DFT results

| Compound | Space group | Functional | Remark | Result |
|---|---|---|---|---|
| Ga3Pt on amorphous Al2O3 | - | r2SCAN with HSE06 band edges | a learned potential made the glass; doubtful | p-type Schottky barrier 4.47 eV |
| MgSe₂(100) deposited on tetragonal BaTiO₃(100) | - | r2SCAN+rVV10 | - | W_sep 0.613 J/m^2; shortest interatomic distance across the interface 1.99 Å; interface dipole Δ 0.651 eV |
| LaCuO₃(011̄2)/PdSe(001) interface | - | r2SCAN+rVV10 with HSE06 band edges | this method failed a lab check: a barrier's change between two metals on one substrate | n-type Schottky barrier 0.409 eV; p-type Schottky barrier 0.499 eV |
| Ag(111) deposited on ScAl₃N₄(010) [wurtzite (11-20)] | - | r2SCAN+rVV10 | this method failed a lab check: work of separation | W_sep 1.10 J/m^2 |
| Pt(111) deposited on Tm(101̄0), lattice match 3 | - | r2SCAN+rVV10 | - | W_sep 5.32 J/m^2; shortest interatomic distance across the interface 2.56 Å; work function difference (Pt minus Tm) 2.30 eV |
| CuBr(110) deposited on Cu₂GeSe₃(010) | - | r2SCAN+rVV10 | - | W_sep 0.630 J/m^2; shortest interatomic distance across the interface 2.30 Å; interface dipole Δ -0.0712 eV |
| Y₀.₅La₀.₅ScO₃/PbSnO₃ heterojunction, strained to BaTiO₃ (001) | - | a dielectric-dependent hybrid+SOC | this method failed a lab check: barrier for electrons | barrier height for electrons going from Y0.5La0.5ScO3 to PbSnO3 -2.74 eV |
| GaAs(100) on top of NdS₂(100) | - | r2SCAN+rVV10 with HSE06 band edges | 4f levels left out | barrier height for holes going from GaAs to NdS₂ 1.18 eV; barrier height for electrons going from NdS₂ to GaAs 1.46 eV |
| ZnSe₂(100) deposited on LiH(100) | - | r2SCAN+rVV10 | - | W_sep 0.296 J/m^2; shortest interatomic distance across the interface 2.69 Å; interface dipole Δ 0.0796 eV |
| Au(111)/Bi₂O₂Te(103) interface | - | r2SCAN+rVV10 with HSE06 band edges | this method failed a lab check: a barrier's change between two metals on one substrate | p-type Schottky barrier 0.476 eV |
| Mo₃Ga(110) deposited on WN(0001) | - | r2SCAN+rVV10 | - | W_sep 6.53 J/m^2; shortest interatomic distance across the interface 2.46 Å; work function difference (Mo₃Ga minus WN) -1.41 eV |
| ZrSe2 on WSeTe | - | HSE06 with r2SCAN's spin-orbit shift | unreliable, as it has next to no gap | calculated energy gap of WSeTe 1.49 eV; calculated energy gap of ZrSe₂ 1.08 eV |
| MoO₃(100) deposited on KMgH₃(110) | - | r2SCAN+rVV10 | - | W_sep 1.57 J/m^2; shortest interatomic distance across the interface 1.81 Å; interface dipole Δ 3.69 eV |
| In₀.₁₈₇₅Al₀.₃₁₂₅Ga₀.₅As/In₀.₁₂₅Al₀.₁₂₅Ga₀.₇₅As heterojunction, strained to GaAs (001) | - | HSE06+SOC | - | barrier height for electrons going from In₀.₁₈₇₅Al₀.₃₁₂₅Ga₀.₅As to In₀.₁₂₅Al₀.₁₂₅Ga₀.₇₅As -0.180 eV; barrier height for holes going from In₀.₁₈₇₅Al₀.₃₁₂₅Ga₀.₅As to In₀.₁₂₅Al₀.₁₂₅Ga₀.₇₅As -0.0900 eV; calculated energy gap of In₀.₁₈₇₅Al₀.₃₁₂₅Ga₀.₅As 1.55 eV; calculated energy gap of In₀.₁₂₅Al₀.₁₂₅Ga₀.₇₅As 1.28 eV |
| Cd(0001) on Si-terminated La₂SiO₅(010) (X1 oxyorthosilicate structure) | - | r2SCAN+rVV10 with HSE06 band edges | - | n-type Schottky barrier 2.21 eV |
| hexagonal Nb₃Te₄ | P6₃/m | r²SCAN | - | magnetization M 0.00 μ_B/atom |